Calculated properties

formula  space group  system  functional  remark  result
C  Fd-3m  Mg on C's site next to a vacancy of C, charge +1, spin 3/2, about C2h symmetry  PBEsol on HSE06 geometries  such values missed their lab check; a state with opposed spins is lower; the ground state is unsure; not a gapped ground state in this method; not corrected for spin contamination; values under 150 MHz may be the supercell's  DSS -630 MHz; absolute value of the rhombic ZFS parameter E (spin-spin part) 100 MHz
silicon vacancy close to the interface between a SiO2 overlayer and 4H-SiC(1-100)  -  1.0 Å into the 4H-SiC from interface 1, at a site bonded to 3 C + 1 O, Fermi level at the VBM of 4H-SiC, against Si  HSE06  one site in one model; the defect moves or rebonds away from this site; includes a wider rearrangement of the stack; not converged with the cell's size; not checked against measurements  formation energy for a defect charge of +3 3.22 eV
amorphous HfO2 with 6.7 OH per nm², then with OH replaced by Br at 0.8 per nm²  -  recoil ejection of HfBr from the surface, outward normal recoil of the entire HfBr group, E = 15.79 eV (6 Hf-O bonds to the substrate, Hf depth 2.37 Å from the topmost atom), 1.19 nm² lateral cell, 0 K, 1 trajectory, ejected fragment = kicked atoms + ligands carried along − any that split off  r2SCAN molecular dynamics  may be off, as the trajectory didn't conserve energy well; a learned potential made the glass  restoring force acting on the outgoing fragment, t = 150.11 fs 1.65 eV/Å; restoring force acting on the outgoing fragment, t = 184.43 fs -2.01 eV/Å; restoring force acting on the outgoing fragment, t = 214.43 fs -0.24 eV/Å; restoring force acting on the outgoing fragment, t = 243.85 fs 0.35 eV/Å; restoring force acting on the outgoing fragment, t = 274.93 fs 3.12 eV/Å
chlorine transfer to the surface (SiHCl3* → SiHCl2* + Cl*) on Si-terminated NbSi2(10-12) with an initial Si adatom density of 13.7 nm⁻²  -  slab area 1.53 × 10⁻¹⁴ cm² per cell  r2SCAN+rVV10//rev-vdW-DF2  the same calculation in rev-vdW-DF2 missed its lab check on clean surfaces' barriers; the surface itself rearranges; the layer has a lower arrangement that the search missed  activation energy of the reverse reaction from the separately adsorbed products 2.04 eV
bare 4H-SiC(11-20)  -  reacted ZnEt2 (split into C2H5Zn (on C and Si) and C2H5 (on Si)), coverage 0.93 per nm²  r2SCAN on r2SCAN+rVV10 geometries  other products may be lower  adsorbate-induced vacuum level shift relative to the adsorbate-free surface -1.00 eV
amorphous Ga-Zn oxide (Ga:Zn = 1:5)  -  O atom (bonded to 3 Ga at 1.87 to 1.92 Å), defect-free, quenched sample 7  LAK on r2SCAN geometries  such values missed their lab check; a learned potential made the glass  ¹⁷O quadrupole coupling constant (C_Q) 4.17 MHz
third intermediate in the aqueous cleavage of the Ge-O bond of GeF3-OSi(OH)3 (a cluster model of a silicate of Ge) by H3PO4  -  3 further explicit waters, etchant at 1 mol/L, associative path; at this point: adduct  ωB97M-V/SMD//B3LYP-D4  -  Wiberg bond index of the Ge–O bond to the leaving group 0.61; intrinsic atomic orbital (IAO) charge on the Ge center 1.83 e; leaving-oxygen IAO charge -1.00 e
In-Ga-O in the amorphous phase (In:Ga at. ratio 2:1)  -  In atom (bonded to 5 O at 2.04 to 2.19 Å), defect-free quenched configuration #6  r2SCAN with semicore states  such values missed their lab check, which had only other elements; a learned potential made the glass  ¹¹⁵In quadrupole coupling C_Q (eQV_zz/h) -245 MHz
HfSi2  Cmcm  C49 structure, axes c < a < b, in tension along [100], other stresses relaxed  r²SCAN  past the first instability in r2SCAN  ε_trans (⊥ load, ⊥ [010]) at ε_axial = +12.5% -3.1 %; ε_trans (⊥ load, ⊥ [010]) at ε_axial = +15% -3.6 %; ε_trans (⊥ load, ⊥ [010]) at ε_axial = +17.5% -4.2 %; ε_trans (⊥ load, ⊥ [010]) at ε_axial = +20% -4.7 %; ε_trans (⊥ load, ⊥ [010]) at ε_axial = +22.5% -4.9 %; ε_trans (⊥ load, ⊥ [010]) at ε_axial = +23.8% -5.0 %
CuAu-I ordered In0.5Ga0.5As  P-4m2  Ag on the Ga site, μ_tot(q = -1) = 1 μB, μ_tot(q = -2) = 0 μB  DD-r2SCAN  such values missed their lab check  vertical defect-to-conduction-band transition energy, initial charge -2 0.20 eV; vertical photoluminescence energy for hole capture at charge -2 0.45 eV; E_abs for hole photoemission to the valence band from q = -1 (vertical) 0.62 eV
c-BN  -  Cr on the B site, μ_tot(q = +1) = 2 μB, μ_tot(q = 0) = 3 μB  HSE06 + one-dimensional multiphonon theory  the carrier changes its orbital on the way; from an extrapolated curve; other routes probably dominate; such values missed their lab check badly, and real capture can be far faster  σn (direct multiphonon, 300 K, q = +1) 4.3e-23 cm²; σn (direct multiphonon, 150 K, q = +1) 4e-23 cm²; σn (direct multiphonon, 450 K, q = +1) 1e-22 cm²; electron capture coefficient Cn at room temperature by direct multiphonon capture, initial charge state +1 7.8e-16 cm³/s; local Arrhenius activation energy of the electron-capture cross-section σn at about 300 K, trap charge +1 before capture 0.03 eV
MoS2 multilayer of 6 layers stacked AbA/CaC/BcB/CaC/AbA/BcB from the bottom up  -  anion positions in capital letters, lowest atomic plane first  rev-vdW-DF2 with spin-orbit coupling  not checked against measurements  valence band maximum at the Γ point with respect to the top-surface vacuum level -5.615 eV; proportion of the valence-band-edge state localised in layer 1 from the bottom 1 %; proportion of the valence-band-edge state localised in layer 2 from the bottom 4 %; proportion of the valence-band-edge state localised in layer 3 from the bottom 10 %; proportion of the valence-band-edge state localised in layer 4 from the bottom 27 %; proportion of the valence-band-edge state localised in layer 5 from the bottom 42 %
the reaction Mo(C6H6)* → Mo(cyclo[CCHCHCHCHCH])* + H* on Si-terminated Mo3Si(110) precovered with 17.7 Si per nm²  -  1.35 nm² cell  harmonic transition-state theory on RPBE//rev-vdW-DF2  the surface itself rearranges; the layer rearranges into a lower form than its reference; the barrier may be far too high, as the path may not begin at the reactant's lowest pose; the search may have missed a lower arrangement of the layer; the barrier may be too low, as DFT didn't follow the whole path  log₁₀(k_−1/s⁻¹), reverse step, per site with θ = 1 for each reacting adsorbate, T = 300 °C 3.4
cubic Sc2O3  Ia-3  interstitial Mo  DD-RSH-CAM  a lower state may be missing; less sure for a partly filled d or f shell; an unsure finite-size correction; the host's gap may be too wide; this method missed its lab check  transition level (+6/+5) above Ev 1.36 eV; transition level (+6/+5) below Ec 5.91 eV
AlN in the flat-layer P6_3/mmc-type hexagonal structure (planarity imposed), with Zn on 16.7% and Hf on 16.7% of cation sites  -  lattice-matched in plane to wurtzite (0001), biaxially strained by +2%, one SQS supercell (Al32Zn8Hf8N48)  LDA  not checked against measurements  unit-cell edge length a 3.256 Å; c-axis lattice parameter 4.446 Å
ScAl7N8  Cm  Au on Sc's site, an ordered alloy  HSE06  -  minimum stable charge state -2 e
(111) face of bare gold  -  ordered monolayer of the amine C6H7N (R-NH2 → RNH2*, R = phenyl), molecules packed at 3.43 per nm², 1 to a cell  r2SCAN+rVV10 on rev-vdW-DF2 geometries  not checked against measurements; without the herringbone reconstruction  SAM formation energy per molecule vs the unfunctionalized surface and gas-phase precursor (negative if exothermic) -0.96 eV; work function of the bare surface 5.28 eV
In-Ga-Zn oxide (amorphous, 3:1:1 metal atomic ratio)  -  O atom (neighbours In at 2.13 Å (which has 5 O), In at 2.13 Å (6 O), In at 2.14 Å (6 O), In at 2.35 Å (5 O)), pristine, quenched model 8, 1 eV broadening, energies calibrated against the measured ZnO peak  LAK with a full core hole on r2SCAN geometries  such values missed their lab check; a learned potential made the glass  oxygen K-edge photoabsorption onset (defined by σ reaching 0.25 Mb) 531.72 eV; center of mass of the O K-edge XAS spectrum between 528 and 548 eV 538.16 eV; 1st peak energy in O K-XANES (of 2 peaks) 533.1 eV; energy position of oxygen K-edge XANES peak 2 of 2 538.5 eV
wurtzite AlN with Y on 33.3% of the cation sites  -  (0001) film at +1% biaxial strain, one quasi-random Al32Y16N48 cell, uniform polarization reversal through the layered hexagonal structure  PBEsol  not checked against measurements  ΔEsw (switching barrier) 243.7 meV per formula unit; end-point energy difference of the switching path (final minus initial) at fixed dopant arrangement 1.0 meV per formula unit
protonolysis reaction SiHCl(CH3)2(g) + H2(g) → SiH2ClCH3(g) + CH4(g)  -  -  transition-state theory with Eckart tunneling on ωB97M-V//ωB97X-D3(BJ)  this method missed its lab check on rates  log10 of the reaction efficiency k/k_coll at 100 °C in the high-pressure limit -42.5; log10 of the reaction efficiency k/k_coll at 200 °C in the high-pressure limit -34.4; log10 of the reaction efficiency k/k_coll at 300 °C in the high-pressure limit -29.1; log10 of the reaction efficiency k/k_coll at 400 °C in the high-pressure limit -25.3
single bismuth adatom at an A-type step, with its square microfacet, on Ti(0001)  -  -  r2SCAN+rVV10  this method missed its lab check on metal adatoms  atomic adsorption energy at the ascending step edge, relative to the free atom (negative if bound) -4.775 eV
WSi2 (C11b), (114)[1-10] symmetric tilt GB, Ru on Si site  -  Si substitutional site, 0.2 Å off the boundary plane, 1 solute/0.82 nm²  r²SCAN  not checked against measurements  energy of the segregated solute minus that of the solute on a substitutional site in bulk WSi2 -3.67 eV
m-ZrO2  -  Se on the O site, charge +1, spin 1/2, on the O site with 3 Zr at a mean 2.09 Å, about C1 symmetry, nucleus: Se with 2 O at 2.42 to 2.58 Å and 4 Zr at 2.52 to 2.95 Å, part of the defect and with the most spin  HSE06  this charge is never the stable one  local spin population from Voronoi analysis 0.538 electrons; site-projected net spin of s character (PAW sphere) 0.008 electrons; p-projected spin magnetization within the atom's PAW sphere 0.381 electrons; d-orbital spin population in the atom's PAW sphere 0.005 electrons
the aqueous cleavage of the Si-H bond of SiH(GeH3)2-H (a cluster model of SiGe) by NH2O⁻  -  3 further explicit waters, etchant at 1 mol/L, associative path  LC-ωPBE-D3(BJ)/SMD//B3LYP-D4  this method missed its lab check; the change with temperature is unreliable  log10 of the reaction rate per bond in 1/s from the Eyring equation at 80 °C with 1 M etchant -0.3